DFT results

Formula, Symmetry, Method, Mean electron effective mass [m_e]
K4Pd2S5O, Cm, r²SCAN, 3.22